DFT results

With DFT (r2SCAN), we obtain for an Ag_i center in NbO glass (atomic ratio Nb:O = 28.6:71.4) (site average, E_F = E_v, relative to fcc Ag metal) (remark: the same calculation in HSE06 failed its lab check; a learned potential made the glass) a formation energy (charge +3) of -3.15 eV, a formation energy (charge +2) of -2.35 eV, a formation energy (charge +1) of -1.73 eV and a formation energy (charge 0) of 1.40 eV.